DFT results

SevenNet-0 (machine-learned potential) run on perovskite MgGeO3 finished: min. optical phonon freq. at Γ (imag. as negative) = -63.01 cm-1
PET-OMat-S (machine-learned potential) run on PtCu2Al2 (C2/m) finished: min. optical phonon freq. at Γ (imag. as negative) = 96.98 cm-1
SevenNet-0 (machine-learned potential) run on In2Ga2AlAs5 (R3m) finished: min. optical phonon freq. at Γ (imag. as negative) = 30.66 cm-1
DFT-PBE run on Cd2AsCl (P3m1) finished: min. optical phonon freq. at Γ (imag. as negative) = 28.78 cm-1